Simulation summary

According to HISS, orthorhombic Pd4Ni2Pt3 [Fmm2] (remark: doubtful) has an energy relative to the composition-weighted average of Pd4Ni5 and Pd4Pt5 in their I4/mmm forms of -119.2 meV atom⁻¹.